Simulation summary

When the gas-phase DEA reaction GeHBr₂ + e⁻ → GeHBr⁻ + Br is calculated with ωB97M-V//ωB97X-D3(BJ) (remark: not checked against measurements), the E_th (thermochemical, 0 K) is 0.54 eV.
When the gas-phase dissociative ionization e⁻ + AlBr3(SMe2) → AlBr2(SMe2) + Br⁺ + 2 e⁻ is calculated with B2GP-PLYP-D3(BJ)//ωB97X-D3(BJ) (remark: not checked against measurements), the E_th (thermochemical, 0 K) is 16.16 eV.
We ran CCSD(T)//ωB97X-D3(BJ) on the process e⁻ + TiCl(NH₂)₃ → TiCl(NH₂)₂⁻ + NH₂ (DEA, gas phase) (remark: not checked against measurements; a large triples correction; a ground state's spin is unsure) and found that its E_th (thermochemical, 0 K) is 3.25 eV.
When the gas-phase dissociative ionization e⁻ + BFBr → BF + Br⁺ + 2 e⁻ is calculated with ωB97M-V//ωB97X-D3(BJ) (remark: not checked against measurements), the E_th (thermochemical, 0 K) is 13.61 eV.
We ran r2SCAN-D4//ωB97X-D3(BJ) on the gas-phase dissociative electron attachment e⁻ + BH(NH2)2 → BH(NH2)⁻ + NH2 (remark: not checked against measurements) and found that its E_th (thermochemical, 0 K) is 5.53 eV.
When the gas-phase dissociative electron attachment e⁻ + InCl(NH2)2 → In(NH2)2 + Cl⁻ is calculated with r2SCAN-D4//ωB97X-D3(BJ) (remark: not checked against measurements), the E_th (thermochemical, 0 K) is 0.38 eV.
We ran B2GP-PLYP-D3(BJ)//ωB97X-D3(BJ) on the gas-phase dissociative ionization e⁻ + ZrCl(OEt) → Zr(OEt)⁺ + Cl + 2 e⁻ (remark: not checked against measurements; a ground state's spin is unsure) and found that its E_th (thermochemical, 0 K) is 11.01 eV.
When the gas-phase dissociative ionization e⁻ + BMe2Br → BMe2⁺ + Br + 2 e⁻ is calculated with PBE0-D3(BJ)//ωB97X-D3(BJ) (remark: not checked against measurements), the E_th (thermochemical, 0 K) is 10.59 eV.
When dissociative electron attachment to gas-phase GeH₂Cl₂ yielding Cl⁻ and GeH₂Cl is calculated with PBE0-D3(BJ)//ωB97X-D3(BJ) (remark: not checked against measurements), the E_th (thermochemical, 0 K) is 0.52 eV.
When the gas-phase DEA reaction SnOI₂ + e⁻ → SnOI⁻ + I is calculated with ωB97M-V//ωB97X-D3(BJ) (remark: not checked against measurements), the E_th (thermochemical, 0 K) is -1.66 eV.
When the gas-phase electron-impact dissociative ionization e + Al(OAc)₂ → Al(OAc)⁺ + OAc + 2e is calculated with PBE0-D3(BJ)//ωB97X-D3(BJ) (remark: not checked against measurements), the E_th (thermochemical, 0 K) is 11.60 eV.
We ran ωB97M-V//ωB97X-D3(BJ) on the gas-phase dissociative ionization e⁻ + AlH(OtBu) → AlH⁺ + OtBu + 2 e⁻ (remark: not checked against measurements) and found that its E_th (thermochemical, 0 K) is 11.53 eV.
We ran CCSD(T)//ωB97X-D3(BJ) on the gas-phase dissociative ionization e⁻ + SiH3CH2SiH2Me → SiH3CH2SiH2⁺ (rearranged) + CH3 + 2 e⁻ (parent molecule: 1,3-disilabutane) (remark: not checked against measurements) and found that its E_th (thermochemical, 0 K) is 10.43 eV.
When the gas-phase dissociative ionization e⁻ + MoO(OH) → Mo(OH)⁺ + O + 2 e⁻ is calculated with PBE0-D3(BJ)//ωB97X-D3(BJ) (remark: not checked against measurements), the E_th (thermochemical, 0 K) is 13.97 eV.
When the gas-phase ion-pair formation e⁻ + HfCl3(NC4H8) → HfCl2(NC4H8)⁺ + Cl⁻ + e⁻ (ligand: pyrrolidino) is calculated with B2GP-PLYP-D3(BJ)//ωB97X-D3(BJ) (remark: not checked against measurements), the E_th (thermochemical, 0 K) is 8.48 eV.
We ran PBE0-D3(BJ)//ωB97X-D3(BJ) on the process e⁻ + TeH(CF₃) → TeH⁻ + CF₃ (DEA, gas phase) (remark: not checked against measurements) and found that its E_th (thermochemical, 0 K) is 0.09 eV.